Computed values

SiClBr2 + H⁺ + 2e⁻ channel in the electron ionization of gas-phase SiHClBr2 by B2GP-PLYP-D3(BJ)//ωB97X-D3(BJ) (remark: not checked against measurements) → thermochemical threshold energy at 0 K 17.26 eV
Al-doped rutile TiO2 with 1 Al replacing Ti and 1 interstitial H per 8 formula units, lowest-energy arrangement identified, zero stress, space group P1, ideal rutile cell setting with a ≤ b by GGA-PBEsol (remark: the same calculation in PBEsol on the r2SCAN+rVV10 structure missed its lab check) → optical permittivity along a 6.37, optical permittivity along b 6.45, optical permittivity along c 7.46